Calculated properties

* BaPoO3 (Imma): derived from AFQMC on cohesion (with the RPA's size correction) correlation contribution to E_coh 2.56 eV per atom
* ZnMo2O7 (R-3): derived from AFQMC on cohesion (with the RPA's size correction) correlation contribution to E_coh 2.94 eV per atom
* ilmenite-type AgSbO3: derived from AFQMC on cohesion (with the RPA's size correction) correlation contribution to E_coh 2.17 eV per atom
* RaBiO3 (R-3): derived from AFQMC on cohesion (with the RPA's size correction) correlation contribution to E_coh 2.53 eV per atom
* HgMoSe2 (P-6m2): derived from AFQMC on cohesion (with the RPA's size correction) correlation contribution to E_coh 3.36 eV per atom